Simulation summary

- Pd3Au4Cu in C2/m, (010) surface, 10.0 Å film: PET-MAD-S 1.6 (machine-learned potential) surface energy 1.4 J/m²
- V2Pt3Pd in Cmmm, (010) surface, 11.4 Å film: r2SCAN (remark: doubtful: it includes the strain energy of another functional's geometry) surface energy 2.3 J/m²
- Mn2Ta2O7 in C2/m, (110)-oriented surface, 10.5 Å film: MACE-MPA-0 (machine-learned potential) (remark: not the ground state) surface energy 0.8 J/m²
- Sr2P2O7 in C2/m, (110) surface, 11.4 Å film: HSE12s (remark: doubtful: it includes the strain energy of another functional's geometry) surface energy 0.5 J/m²